rearranged surface-fluorinated m-ZrO<sub>2</sub>(-111) slab bearing F, with HF adsorbed at an areal density of 4.5 nm⁻², surface area of 1.33 nm² per cell by r2SCAN+rVV10 (remark: a rebuilt layer, which a real surface needn't reach) -> average Bader charge, before surface modification, on surface Zr atoms that receive 1 added F 2.70 e, final-state mean Bader charge of surface zirconium bonded to 1 added F 2.79 e, initial average length of the back bonds to fluorine and oxygen left intact by the modification, for surface zirconium that binds 1 of the introduced fluorine atoms 2.155 Å, average length of intact back bonds to F and O after modification, for surface Zr bonded to 1 added F 2.176 Å
gas-phase reaction Sr(NEtMe)2 → SrH(NEtMe) + MeN=CHMe by CCSD(T)//PBE0-D3(BJ) (remark: not checked against measurements) -> reaction enthalpy ΔH<sub>r</sub> at T = 298 K 156.3 kJ/mol
ScAg4 (I4/m), r2SCAN structure by LAK + Boltzmann transport with a constant relaxation time (remark: the same calculation in r2SCAN missed its lab check on Hall coefficients for a constant mean free path; a component's sign depends on the scattering that is assumed) -> ordinary Hall coefficient R<sub>0</sub> at 295 K in a weak field parallel to a (negative for electron-like carriers) 1.11 ×10⁻¹⁰ m³/C, low-field ordinary R<sub>H</sub> (295 K, H ∥ c) -0.742 ×10⁻¹⁰ m³/C, ordinary Hall coefficient R<sub>0</sub> in the weak-field limit at 295 K, averaged over directions (negative for electron-like carriers) 0.495 ×10⁻¹⁰ m³/C
BF<sub>3</sub> adsorbate on Rh(111) by detailed balance with unit sticking on optB88-vdW//rev-vdW-DF2 (remark: the same calculation in rev-vdW-DF2 missed its lab check on binding energies) -> log10 of the rate constant for desorption in s⁻¹ at 200 °C 12.0, log10 of the rate constant for desorption in s⁻¹ at 300 °C 12.3, log10 of the rate constant for desorption in s⁻¹ at 400 °C 12.5
orthorhombic TiSi<sub>2</sub> (Fddd, No. 70), (100) slab, C54 crystal indexed with b < a < c, cleaved between atomic layers separated by 0.62 Å, 16.5 Å slab ending in Si at top and bottom, after relaxation in the 1×1 cell, Si atom 1.39 Å deeper than the outermost atom by r2SCAN meta-GGA (remark: r2SCAN probably overstates the clean faces' magnetism) -> vertical shift from the bulk lattice site (positive towards the vacuum) -0.11 Å, lateral displacement relative to the bulk-terminated position 0.06 Å, net Bader charge -0.67 e, closest Si–Si separation 2.392 Å, site-resolved magnetic moment 0.00 Bohr magnetons
AlCl3 adsorbed on Ir(111) by detailed balance with unit sticking on r2SCAN+rVV10//rev-vdW-DF2 (remark: the same calculation in rev-vdW-DF2 missed its lab check on binding energies) -> log10 of the rate constant for desorption in s⁻¹ at 200 °C -8.7, log10 of the rate constant for desorption in s⁻¹ at 300 °C -4.3, log10 of the rate constant for desorption in s⁻¹ at 400 °C -1.3
amorphous InGaZnO4, Ga atom (bonded to 4 O at 1.80 to 1.91 Å), defect-free, quenched sample 8 by r2SCAN meta-GGA (remark: such values missed their lab check; a learned potential made the glass; the sign means little, as η is near 1) -> ⁷¹Ga quadrupolar coupling constant C_Q -16.3 MHz, EFG asymmetry parameter η 0.96
F⁻ production by DEA to gas-phase CF<sub>3</sub>CF<sub>2</sub>CHF<sub>2</sub> with CHF<sub>2</sub>CFCF<sub>3</sub> as the neutral fragment, parent molecule: 1,1,1,2,2,3,3-heptafluoropropane by ωB97M-V//ωB97X-D3(BJ) (remark: not checked against measurements) -> thermodynamic threshold energy at 0 K 1.65 eV
bare TiN(100) versus amorphous SiO<sub>2</sub> with 4.1 OH per nm², initial uptake of MoCl5 with no inhibitor, precursor partial pressure 10 Pa by transition-state theory on optB88-vdW//r2SCAN+rVV10 (no better than guessing on published processes) (remark: r2SCAN+rVV10 missed its lab check on sticking probabilities; first steps on ideal surfaces, not a film's selectivity; one patch of a glass that a learned potential made; the slab has a lower form; this approach missed its lab check on selectivity; uptake on SiO2 may be too low; uptake on TiN(100) may be too high) -> log₁₀ of the uptake selectivity ratio, TiN(100) over SiO<sub>2</sub>, at 250 °C 0.0, log₁₀ of the uptake selectivity ratio, TiN(100) over SiO<sub>2</sub>, at 400 °C 0.4, log₁₀ of the uptake selectivity ratio, TiN(100) over SiO<sub>2</sub>, at 550 °C 1.0
loss of one Cl atom from adsorbed AlCl₂I to the Al/Ir-terminated IrAl(110) surface, leaving AlClI* and Cl* by optB88-vdW//rev-vdW-DF2 (remark: the same calculation in rev-vdW-DF2 missed its lab check; the saddle has no imaginary mode on a rigid slab; the saddle is mainly another motion than the bond's breaking) -> forward activation barrier from the adsorbed reactant 0.45 eV, transition-state level on the energy profile, with the gas-phase reactant as zero -2.20 eV
SiGe (F-43m) with Sn on 1.56% of the Ge sites (3.7×10²⁰ cm⁻³), ordered alloy, periodic array of neutral dopants, at the undoped r2SCAN lattice, no spin-orbit coupling by LAK on r2SCAN geometries (remark: not checked against measurements) -> M<sub>rms</sub>·V<sub>cell</sub> for dopant scattering of electrons (q = 0.57 Å⁻¹, states 0.04 eV from E<sub>c</sub>) 11 eV Å³
wurtzite-type ZnO with sodium substituted on 25% and gallium on 25% of the cation sites, fully relaxed, single Zn<sub>24</sub>Na<sub>12</sub>Ga<sub>12</sub>O<sub>48</sub> SQS by HSE06 on r2SCAN+rVV10 geometries (remark: this method missed its lab check) -> calculated VBM–CBM gap (counting any defect levels) 1.6 eV
1,3-dimethylimidazol-2-ylidene adsorbed on α-cristobalite SiO2(101) with 4.9 single silanols per nm², coverage 0.61 per nm², reacted: C5H9N2 (with H from the surface, unbound) by r2SCAN+rVV10 -> net Bader charge on the adsorbate's original atoms 0.67 e, vacuum level shift ΔE<sub>vac</sub> due to adsorption -0.98 eV
non-crystalline In-Ga oxide of metal composition In:Ga = 2:1, O atom (bonded to 3 In and 1 Ga; 3.11 Å from the defect) at an O vacancy holding two H (charge 0; as two H on metals; the missing O was bonded to 4 In; nearest metals In at 2.1 Å, In at 2.2 Å, In at 2.6 Å, In at 2.6 Å and In at 3.5 Å) by r2SCAN meta-GGA (remark: not checked against measurements; a learned potential made the glass; with the core hole its sign may differ) -> initial-state ΔBE(O 1s) vs. the O mean in the defect-free film -0.01 eV, O 1s binding energy shift in the initial-state approximation, relative to the same atom without the defect -0.01 eV
reaction Al(EtCp)(CH3)* → Al(EtCp)* + CH3* on Al/Ni-terminated NiAl(110) by rev-vdW-DF2 -> Al-C bond length in the transition state (breaking bond) 2.59 Å, imaginary frequency of the transition state (magnitude, rigid slab) 108 1/cm, q<sub>Bader</sub>(ads) at the TS 0.08 e, E<sub>ZPE</sub>(TS) − E<sub>ZPE</sub>(IS) 0.02 eV
B-Ta<sub>2</sub>O<sub>5</sub> (C2/c, No. 15), substitutional Ru impurity at the Ta site (Ru<sub>Ta</sub>), Δμ<sub>i</sub> = 0 for all elements, relative to the elemental phases by rev-vdW-DF2 with HSE06 band edges (remark: not checked against measurements) -> defect formation energy at mid-gap 7.63 eV, energetically most favorable charge state, Fermi level halfway between VBM and CBM 0.00 e
R3m InGaZnO<sub>4</sub> with Si substituted for 6.25% of the Zn atoms (7.7×10²⁰ cm⁻³), ordered uncharged dopants of point symmetry m, crystal with separate gallium and zinc layers, r2SCAN-optimized lattice of the undoped material, spin-orbit effects ignored by TASK on r2SCAN geometries (remark: the same calculation in HSE06 missed its lab check) -> calculated shift in bandgap energy from the undoped to the doped crystal (host-like band edges) -0.058 eV
B3 AlAs, Al antisite on the As site (Al<sub>As</sub>), most stable configuration of each charge state by r2SCAN meta-GGA (remark: not checked against measurements) -> defect relaxation volume in charge state +1 at E<sub>F</sub> = E<sub>VBM</sub> 10.8 Å³, relaxation volume in charge state +1 with the Fermi level at the conduction band minimum 7.6 Å³, rate of change of the formation energy with equibiaxial tensile strain in (001), charge +1, Fermi level at the top of the valence band -54 meV/%, strain sensitivity of the charged-state formation energy at the VBM, q = +1, uniaxial tensile stress along [110], signed per unit tensile strain -26 meV/%
initially bare amorphous Al2O3, after replacing 2.7 O per nm² by 2 F each, 1.11 nm² cell by r2SCAN+rVV10 (remark: a rebuilt layer, which a real surface needn't reach; one patch of a glass that a learned potential made; the slab may be too thin) -> average Bader charge, before surface modification, on surface Al atoms that receive 1 added F 2.58 e, final-state mean Bader charge of surface aluminum bonded to 1 added F 2.59 e, average initial length of the Al–O back bonds left unbroken by the modification, for surface Al atoms that bond to 1 added F 1.826 Å, average length of the unbroken Al–O back bonds after surface modification, for surface Al atoms with 1 added F attached 1.838 Å
V_O in an Mo(110)/a-Al<sub>2</sub>O<sub>3</sub>/Mo(110) stack with 6.2 extra O atoms per nm², distance to the outermost electrode plane 5.9 Å, interface 2, in am-Al<sub>2</sub>O<sub>3</sub>, coordination 3 Al, sheet density 8.9×10¹³ cm⁻² by r2SCAN meta-GGA (remark: one site in one model; not checked against measurements) -> formation energy at the metal gate Fermi level, chemical potential from O<sub>2</sub> molecules 6.72 eV, gettering energy of this site's O into interior interstitial sites of the electrode (negative = favorable) 5.58 eV, ΔE for O transfer from this site to the nearest interface (negative = exothermic) 2.61 eV
H-terminated Ge(110) (one H per surface Ge atom), etch step (*Ge)(*GeH)2GeH + HF(g) + NH3(g) → (*Ge)(*GeH)2GeF + H2(g) + NH3(g) (HF replacing H, with NH3 as the proton's relay), simulation cell of 1.36 nm² by r2SCAN+rVV10 (remark: its k-points omit Γ, so the gap may be too wide) -> energy of the highest occupied state of the initial slab, referenced to vacuum -4.97 eV, LUMO level of the slab before the etch step (E<sub>vac</sub> = 0) -2.84 eV, vacuum-aligned highest occupied level of the product slab, free of gaseous products -5.18 eV
Pt(111) with its terrace covered by 0.9 F per nm², etch step *Pt + *F → PtF(g) (the Pt is an adatom, and takes F from the terrace), surface area of 1.07 nm² per cell by transition-state theory on rev-vdW-DF2//r2SCAN+rVV10 (remark: not checked against measurements; another form of the site takes a further ligand with no barrier; its electronic state is in doubt; the products lie above the transition state; the saddle may be that of another motion) -> log10 of the rate constant of the barrier-crossing step at 25 °C, with k in s⁻¹ 8.3, log10 of the rate constant of the barrier-crossing step at 250 °C, with k in s⁻¹ 10.1, log10 of the rate constant of the barrier-crossing step at 600 °C, with k in s⁻¹ 11.0
Zn at the Σ3 (111) symmetric tilt boundary about [1-10] in bcc Mo, sitting substitutionally on Mo positions, solute excess counted as 1.45 solute atoms per nm² by LAK + Landauer transport (remark: the same calculation in r2SCAN missed its lab check on pure metals' clean boundaries; may not be converged) -> additional specific resistance due to the solute 0.054 fΩ m², Sharvin-corrected specific resistance 0.861 fΩ m², average electron reflection coefficient 50.0 %, Landauer G/A 0.5806 ×10¹⁵ S/m²
amorphous In-Ga-Zn oxide (In:Ga:Zn = 1:3:6), O vacancy holding one H (charge +1) by r2SCAN meta-GGA (remark: not checked against measurements; a learned potential made the glass; without the cell's charged background, about 0.2 eV higher per unit of positive charge; with the core hole its sign may differ; some sites include a lasting rearrangement of the glass) -> O 1s core-level shift ΔE<sub>B</sub> in the initial-state approximation, averaged over all O within 4 Å of the defect and referenced to those atoms without the defect (mean value for 12 sites) 0.11 eV, defect-induced change in the average initial-state 1s binding energy of the same oxygen atoms within 4 Å of the defect (minimum across 12 sites) -0.07 eV, O 1s core-level shift ΔE<sub>B</sub> in the initial-state approximation, averaged over all O within 4 Å of the defect and referenced to those atoms without the defect (highest value among 12 sites) 0.21 eV